Computed values

Crystal  Case  Method  Remark  Result
polar orthorhombic (Pca21) ZrO2 with La on 3.12% of the cation sites, Ga on 3.12% of the cation sites and compensating vacancies on 1.56% of the O sites  stress-free, one quasi-random Zr30LaGaO63 cell  r²SCAN+rVV10  -  mass density ρ 6.037 g/cm³; effective polar optical phonon frequency 300 cm^-1
threefold-coordinated Ga with a dangling bond, bonded to two As and one O, near the interface of Al2O3 on the Ga-terminated GaAs(001) surface  0.8 Å into the GaAs from interface 1, the upper cation-terminated (001) face of GaAs against Al2O3, total charge 0, reaction: Ga-H → bare Ga + H in a nearby bond  HSE06 hybrid DFT  one path at one site in one model; the bonds that change differ from those named; a higher saddle may be missing; more than one step, with one saddle converged; not checked against measurements  forward energy barrier 2.14 eV; backward barrier 0.68 eV
zinc impurity at the Σ5 (210)[001] symmetric tilt boundary in fcc iridium  sitting substitutionally on Ir positions, solute excess counted as 6.05 solute atoms per nm²  LAK + Landauer transport  the same calculation in r2SCAN missed its lab check on pure metals' clean boundaries; may not be converged  solute-induced increase in specific grain boundary resistance 0.599 fΩ m²; RA 1.08 fΩ m²; mean probability of electron backscattering at the interface 68.6 %; areal Landauer conductance 0.6333 ×10¹⁵ S/m²
non-crystalline In–Ga–Zn oxide with [In]:[Ga]:[Zn] = 1:3:6  In atom (neighbours O at 2.09, 2.11, 2.13, 2.16 and 2.27 Å; nearest metal Ga at 2.94 Å; 3.9 Å from the defect) at an O vacancy (charge +1; the missing O was bonded to 2 Ga and 1 Zn; nearest metals Ga at 1.5 Å, Ga at 1.6 Å, Zn at 3.0 Å, Zn at 3.1 Å and Zn at 3.5 Å)  r2SCAN meta-GGA  a learned potential made the glass; this form is never the stable one in HSE06  l = 0 component of the spin population in the atom's PAW augmentation sphere 0.005 electrons; p spin population ρp inside the atom's PAW sphere 0.002 electrons; d-projected spin population within the atomic PAW sphere 0.001 electrons
OH-terminated α-cristobalite SiO2(101), 4.9 single SiOH/nm²  reaction O-H* + SiH4 → O-SiH3* + H2 (first ligand exchange), periodic surface cell, 1.63 nm²  r²SCAN+rVV10  -  formed Si-O bond length in the final state (FS) 1.62 Å
normal Si-Si bond near the interface between SiO2 and Si0.75Ge0.25(001) strained to the Si lattice constant  1.6 Å into the Si0.75Ge0.25 from interface 1, total charge 0, reaction: Si-Si + NH3 → Si-NH2 + H-Si  r²SCAN + harmonic transition-state theory  one path at one site in one model; the start differs between HSE06 and r2SCAN; only H's modes are counted; no tunnelling; not checked against measurements  kf,H/kf,D at 125 °C 4.5; kf,H/kf,D at 400 °C 2.6
free-standing monolayer 2H-WSe2 with Cl replacing Se next to a vacancy of Se in the opposite Se plane  -  rev-vdW-DF2  such values missed their lab check  (0/+) donor level above the valence band 0.56 eV; (0/+) donor level below the conduction band 1.04 eV; vacuum-referenced (+1/0) charge transition level -4.76 eV; (-/0) acceptor level above the valence band 1.40 eV; (-/0) acceptor level below the conduction band 0.20 eV; vacuum-referenced (0/-1) charge transition level -3.92 eV
amorphous InGaZnO4 (cooled at 270 K/ps)  12 O atoms (those within 4 Å of the defect) at an O vacancy holding one H (charge -1; as H on metal; the missing O was bonded to 1 In and 2 Ga; nearest metals Ga at 1.7 Å, Ga at 1.8 Å, In at 2.5 Å, Ga at 3.4 Å and Zn at 3.4 Å)  r2SCAN meta-GGA  not checked against measurements; a learned potential made the glass; metals trap two of the electrons, and in HSE06 such forms are almost never as stable as charge +1; includes a lasting rearrangement of the glass; without the cell's charged background, about 0.2 eV higher per unit of positive charge  average initial-state O 1s BE shift vs. the same atoms in the defect-free cell -0.03 eV